Simulation summary

PbCdSeTe (space group R3m), neutral Cd vacancy, 28-atom cell by r²SCAN -> mean outward shift of the defect site's first shell of neighbours 0.127 Å, largest shift of a host atom 0.227 Å
ScAl3O6 (space group P-3m1), neutral Sc-on-Al antisite (5-fold site), 40-atom cell by GGA-PBEsol -> mean outward shift of the defect site's first shell of neighbours 0.123 Å, largest shift of a host atom 0.132 Å
ordered Cd0.5Zn0.5S (space group R3m), neutral Zn vacancy defect (Vac_Zn), 28 atoms/cell by GGA-PBEsol -> mean outward shift of the defect site's first shell of neighbours 0.006 Å, largest shift of a host atom 0.199 Å
ordered Ge0.75Si0.25 (space group P3m1), neutral Ge vacancy defect (Vac_Ge) (site 5 of 6), 32 atoms/cell by r²SCAN -> mean outward shift of the defect site's first shell of neighbours -0.615 Å, largest shift of a host atom 2.304 Å
ordered Ga0.8Al0.2Sb (space group Cm), neutral Sb vacancy defect (Vac_Sb) (site 3 of 5), 30 atoms/cell by GGA-PBE -> mean outward shift of the defect site's first shell of neighbours -0.216 Å, largest shift of a host atom 0.666 Å
ordered KTa0.5Nb0.5O3 (space group Fm-3m), neutral O vacancy defect (Vac_O), 30 atoms/cell by GGA-PBE -> mean outward shift of the defect site's first shell of neighbours 0.230 Å, largest shift of a host atom 0.230 Å
ordered CdSe0.5Te0.5 (space group R3m), neutral Te vacancy defect (Vac_Te) (site 2 of 2), 32 atoms/cell by GGA-PBE -> mean outward shift of the defect site's first shell of neighbours -0.123 Å, largest shift of a host atom 1.240 Å
MgZn2O3 (space group Cm), neutral Mg vacancy defect (Vac_Mg) (site 1 of 2), 36 atoms/cell by r²SCAN -> mean outward shift of the defect site's first shell of neighbours 0.215 Å, largest shift of a host atom 0.234 Å
Li2LaAl (space group Fm-3m), neutral La vacancy, 32-atom cell by GGA-PBE -> mean outward shift of the defect site's first shell of neighbours -0.542 Å, largest shift of a host atom 0.542 Å
BaCu2Se2 (space group I4/mmm), neutral Se vacancy defect (Vac_Se), 25 atoms/cell by GGA-PBEsol -> mean outward shift of the defect site's first shell of neighbours -0.313 Å, largest shift of a host atom 0.316 Å
ZrNbN2 (space group P-6m2), neutral Zr vacancy, 36-atom cell by GGA-PBE -> mean outward shift of the defect site's first shell of neighbours 0.067 Å, largest shift of a host atom 0.082 Å
rock-salt ScN (space group Fm-3m), neutral Sc vacancy, 32-atom cell by GGA-PBE -> mean outward shift of the defect site's first shell of neighbours 0.127 Å, largest shift of a host atom 0.127 Å
BiSbSe3 (space group R3m), neutral Se vacancy defect (Vac_Se) (next to 3 Sb), 35 atoms/cell by PBE+D3(BJ) -> mean outward shift of the defect site's first shell of neighbours -0.111 Å, largest shift of a host atom 0.122 Å
TiSn3O8 (space group C222), neutral Ti on the Sn site (Ti_Sn) (site 1 of 2), 36 atoms/cell by GGA-PBE -> mean outward shift of the defect site's first shell of neighbours -0.081 Å, largest shift of a host atom 0.092 Å
WTiO4 (space group Pnc2), neutral W vacancy defect (Vac_W), 24 atoms/cell by GGA-PBEsol -> mean outward shift of the defect site's first shell of neighbours 0.175 Å, largest shift of a host atom 0.298 Å
TiTaRu2 (space group P4/mmm), neutral Ta on the Ru site (Ta_Ru), 32 atoms/cell by GGA-PBE -> mean outward shift of the defect site's first shell of neighbours 0.018 Å, largest shift of a host atom 0.045 Å
BaSrIn2O5 (space group Cc), neutral In vacancy (6-fold site), 36-atom cell by GGA-PBE -> mean outward shift of the defect site's first shell of neighbours 0.207 Å, largest shift of a host atom 0.608 Å
MoSSe (space group P-6m2), neutral Mo vacancy defect (Vac_Mo) (next to 6 S), 24 atoms/cell by rev-vdW-DF2 -> mean outward shift of the defect site's first shell of neighbours 0.025 Å, largest shift of a host atom 0.051 Å
Mg4SiGe (space group R-3m), neutral Si vacancy, under +1.6% of biaxial strain in the (0001) plane ({111} on the underlying cubic axes), 24-atom cell by GGA-PBE -> mean outward shift of the defect site's first shell of neighbours -0.035 Å, largest shift of a host atom 0.089 Å
ordered VW0.5Mo0.5S4 (space group Pmm2), neutral W on the vanadium site (W_V) (site 1 of 2), 24 atoms/cell by PBE+D3(BJ) -> mean outward shift of the defect site's first shell of neighbours 0.044 Å, largest shift of a host atom 0.048 Å
GaAlO3 (space group R32), neutral Ga vacancy defect (Vac_Ga), 40 atoms/cell by GGA-PBEsol -> mean outward shift of the defect site's first shell of neighbours 0.141 Å, largest shift of a host atom 0.329 Å
ordered In0.5Al0.5N (space group P3m1), neutral N vacancy defect (Vac_N) (next to 1 Al and 3 In), 36 atoms/cell by GGA-PBE -> mean outward shift of the defect site's first shell of neighbours -0.060 Å, largest shift of a host atom 0.246 Å
Nb2W2CN3 (space group Pm), neutral N vacancy defect (Vac_N) (site 1 of 3), 24 atoms/cell by r²SCAN -> mean outward shift of the defect site's first shell of neighbours -0.006 Å, largest shift of a host atom 0.115 Å
Si2CGe (space group P3m1), neutral Si vacancy defect (Vac_Si) (site 5 of 6), 36 atoms/cell by GGA-PBEsol -> mean outward shift of the defect site's first shell of neighbours 0.412 Å, largest shift of a host atom 0.501 Å